We ran HSE on chromium on the boron site in boron nitride (BN) (F-43m, cubic) (charge +1, 2 unpaired electrons) (remark: from a small supercell, whose images affect the defect strongly) and found that its diagonal element of the isotropic on-site force-constant matrix of Cr is 39.0 eV/Å².
When chromium on the silicon site in 3C-silicon carbide (F-43m, cubic) (charge +2) is calculated with r²SCAN, the diagonal element of the isotropic on-site force-constant matrix of Cr is 30.1 eV/Å².
We ran GGA-PBEsol on Cr on In's site in bixbyite In2O3 (Ia-3) (C2-symmetric In site, charge +1, 2 unpaired electrons) and found that its smallest eigenvalue of the on-site force-constant matrix of Cr is 16.0 eV/Å², its Cr self-force constant in the principal direction of intermediate stiffness is 19.3 eV/Å² and its on-site force constant of Cr along the stiffest direction is 22.2 eV/Å².
We ran r²SCAN on chromium on the gallium site in monoclinic gallium oxide (octahedral Ga site, neutral, 3 unpaired electrons) and found that its smallest eigenvalue of the on-site force-constant matrix of Cr is 20.5 eV/Å², its Cr self-force constant in the principal direction of intermediate stiffness is 25.3 eV/Å² and its on-site force constant of Cr along the stiffest direction is 25.8 eV/Å².
When Cr on In's site in ZnInGaO4 (R3m) (ordered model, neutral, 3 unpaired electrons) is calculated with GGA-PBEsol, the smallest eigenvalue of the on-site force-constant matrix of Cr is 15.4 eV/Å², the Cr self-force constant in the principal direction of intermediate stiffness is 19.4 eV/Å² and the on-site force constant of Cr along the stiffest direction is 19.4 eV/Å².
When chromium in an interstitial position in diamond cubic silicon (Fd-3m, cubic) (charge +1, 5 unpaired electrons) is calculated with HSE, the diagonal element of the isotropic on-site force-constant matrix of Cr is 6.4 eV/Å².
We ran HSE on a substitutional chromium dopant in diamond-cubic germanium (charge -1, 3 unpaired electrons) (remark: from a small supercell, whose images affect the defect strongly) and found that its smallest eigenvalue of the on-site force-constant matrix of Cr is 8.7 eV/Å², its Cr self-force constant in the principal direction of intermediate stiffness is 8.7 eV/Å² and its on-site force constant of Cr along the stiffest direction is 11.7 eV/Å².
We ran r²SCAN on Cr on Al's site in wurtzite AlN (P63mc) (charge +1, 2 unpaired electrons) and found that its smallest eigenvalue of the on-site force-constant matrix of Cr is 21.5 eV/Å², its Cr self-force constant in the principal direction of intermediate stiffness is 26.8 eV/Å² and its on-site force constant of Cr along the stiffest direction is 26.8 eV/Å².
We ran r²SCAN on Cr on B's site in zinc-blende BP (F-43m) (charge +1, 2 unpaired electrons) and found that its diagonal element of the isotropic on-site force-constant matrix of Cr is 19.6 eV/Å².